orthorhombic Sc4BiAs2Te [Cmmm] by r²SCAN => cell volume per atom 23.4 Å³ per atom